Calculated properties

Formula  Symmetry  Case  Method  Remark  Result
quartz (silica)  P3221  Li interstitial defect, lowest-energy state along the hop path  HSE06  not checked against measurements  relaxation volume (charge +1, Fermi level at the valence band top) 4.4 Å³; relaxation volume (charge +1, Fermi level at the conduction band bottom) 21.2 Å³
a-InGaZnO4 at a low density of 5.24 g/cm³  -  O atom (neighbours Zn at 1.98 Å (which has 4 O), In at 2.09 Å (4 O), In at 2.10 Å (5 O); 3.52 Å from the defect) at an O vacancy holding one H (charge 0; as H on metal; the missing O was bonded to 1 In, 1 Ga and 1 Zn; nearest metals Zn at 1.9 Å, In at 2.3 Å, Ga at 3.2 Å, In at 3.7 Å and In at 3.8 Å)  HSE06 on r²SCAN geometries  not checked against measurements; a learned potential made the glass; it may ionize in a larger cell; this form is never the stable one in HSE06  isotropic ¹⁷O hyperfine coupling -104 MHz; principal ¹⁷O hyperfine value (smallest in size) -101 MHz; principal ¹⁷O hyperfine value (middle in size) -102 MHz; principal ¹⁷O hyperfine value (largest in size) -110 MHz
monoclinic HfO2  P21/c  Al on Hf's site, charge 0, spin 1/2, about C1 symmetry, nucleus: O with 3 Hf at 2.03 to 2.16 Å, 2.94 Å from the atom with the most spin  PBEsol on HSE06 geometries  a lower, rearranged state exists  isotropic ¹⁷O hyperfine coupling a -2.51 MHz; axial ¹⁷O hyperfine coupling b (A∥ = a + 2b) -6.33 MHz; quadrupole coupling eQVzz/h of ¹⁷O -0.91 MHz; net spin on the atom (in its Voronoi cell) 0.039 electrons
the reaction Ru(acac)2(CO)2(g) + 1/9 (CH3)3CNH2(g) → Ru(s) + Hacac(g) + 16/9 CH3CCH(g) + 2 CO2(g) + 1/9 HCN(g)  -  Hacac: acetylacetone (enol), acac: acetylacetonate  ωB97M-V with measured sublimation enthalpies  this method missed its lab check  reaction enthalpy at 298 K 2.70 eV